* BaAg$_{2}$As$_{2}$ (I4/mmm), cell and coordinates from the r²SCAN meta-GGA: HSE ballistic-limit conductance per cross-sectional area, current crossing the (001) plane 0.153 ×10¹⁵ S/m², ballistic-limit conductance per cross-sectional area, current crossing the (100) plane 0.107 ×10¹⁵ S/m², ballistic-limit conductance per cross-sectional area, current crossing the (110) plane 0.116 ×10¹⁵ S/m², ballistic-limit conductance per cross-sectional area, current crossing the (101) plane 0.114 ×10¹⁵ S/m², ballistic-limit conductance per cross-sectional area, current crossing the (111) plane 0.118 ×10¹⁵ S/m²
* β-Si$_{3}$N$_{4}$(0001) with surface group densities of 6.0 nm⁻² (OH) and 6.0 nm⁻² (NH), reaction O-H* + RuCp2 → O-Ru(C5H5)* + CpH (RuCp2 = bis(cyclopentadienyl)ruthenium), surface cell area 1.50 nm²: rev-vdW-DF2//r2SCAN+rVV10 (remark: not checked against measurements; the slab has a lower form) energy of the adsorbed products relative to the separated reactants 0.54 eV, reaction energy including product desorption, relative to the separated reactants 2.03 eV, desorption energy of the gaseous by-product 1.49 eV
* HCl(ads) on surface-fluorinated monoclinic-phase ZrO$_{2}$($\bar{1}$11) with 18.0 F per 100 Å², associative (non-dissociative) adsorption at 0.75 nm⁻²: ωB97M-V//r2SCAN+rVV10 (remark: not checked against measurements; the surface is metastable, as it has a lower form; a bond of the surface opens) ΔE$_{ads}$ (negative means binding) -0.38 eV
* α-cristobalite SiO2(101) with 4.9 single silanols per nm², ordered monolayer of the silanetriol C11H26O4Si (O-H* + R-Si(OH)3 → O-Si(OH)2R* + H2O, R = 11-hydroxyundecyl), 4.9 molecules per nm², 2 per cell: optB88-vdW on rev-vdW-DF2 geometries (remark: not checked against measurements; the silanes aren't cross-linked) grafting energy per molecule from the vapour onto the ungrafted surface (favourable when negative) -2.15 eV
* clean C54-TiSi$_{2}$(001) slab, surface Ti atom (bonded to H and 8 Si, and to B of the adsorbate; level with the adsorbate-free surface's top heavy atom) beside reacted B2H6 (rearranged), adsorption density 0.64 nm⁻²: PBEsol ΔSCF on r2SCAN+rVV10 geometries (remark: its lab check passed, but had no case like this; the thin slab distorts; the surface is metastable, as it has a lower form; other products may be lower) Ti 2p3/2 relative binding energy (substrate line set to zero) 0.54 eV
* CuAl2 (I4/mcm), Sn on Al's site, rich limits set by the pure elements or spontaneous vacancies, ignoring other compounds: PBEsol on r2SCAN geometries (remark: not checked against measurements) solution energy of Sn under Cu-rich conditions, relative to bulk Sn 0.28 eV, solution energy of Sn under Al-rich conditions, relative to bulk Sn 0.54 eV
* gas-phase reaction Al(CH2tBu)Cl2 → AlCl2 + CH2tBu: PBE0-D3(BJ) interatomic distance from aluminum to the carbon atom of the leaving ligand in the reactant 1.941 angstrom, total Wiberg-Mayer bond order to the leaving ligand 0.82, k$_{rel}$ (relaxed force constant) of the bond undergoing dissociation 235 N/m, Q$_{Bader}$(L), L = leaving ligand, reactant geometry -0.68 e, non-ZPE-corrected dissociation energy to fragments in their unrelaxed geometries 367 kJ/mol
* an O vacancy holding one H in amorphous Ga-Zn oxide (Ga:Zn = 2:1), charge 0, with H bonded to Ga at 1.69 Å, Ga at 1.74 Å, and 2.60 Å from the nearest O: r²SCAN (remark: a learned potential made the glass) QTAIM charge of H -0.47 e
* Al (aluminium) (Fm$\bar{3}$m), (301) surface, unreconstructed (100) vicinal: r2SCAN+rVV10 on rescaled PBEsol geometries (remark: not checked against measurements) work function 4.33 eV [expt.: Al (Fm-3m): work function 4.28 eV (clean metal electrode)]
* one W atom on free-standing pristine graphene sheet under 2% biaxial tension: RPBE on r2SCAN+rVV10 geometries (remark: not checked against measurements; assumes that the spin changes freely) permeation barrier across the sheet, referenced to the landing site 4.96 eV
* GaN(0001), with three Cl for every four top Ga atoms, etch step *GaCl + *N + HF(g) + HF(g) → *GaCl-F + *N-H + HF(g) (HF splitting its H-F bond over GaCl and N, with a second HF as the proton's relay), initial d(N–Ga) = 1.93, 1.94, 1.95, 1.98 Å at one N site, 1.05 nm² supercell: rev-vdW-DF2//r2SCAN+rVV10 (remark: not checked against measurements; a higher saddle may lie on the way; other bonds change too; the polar slab has an unscreened field; the product isn't quite the equation's; the saddle covers only a later part of the step; the saddle covers only part of the step) E$_{a}$,reverse relative to an intermediate 0.72 eV
* amorphous InGaZnO4 of low density (5.53 g/cm³), O atom (neighbours Ga at 1.81 Å (which has 4 O), Zn at 2.11 Å (4 O), In at 2.24 Å (4 O), In at 2.49 Å (5 O); 2.14 Å from the defect) at an O vacancy (charge +2; the missing O was bonded to 2 In and 1 Ga; nearest metals In at 2.2 Å, Ga at 2.3 Å, In at 2.4 Å, In at 3.3 Å and Ga at 3.6 Å): HSE06 ΔSCF on r2SCAN geometries (remark: not checked against measurements; a learned potential made the glass; without the cell's charged background, about 0.2 eV higher per unit of positive charge) O 1s core-level binding energy shift relative to the O average in the defect-free film 1.02 eV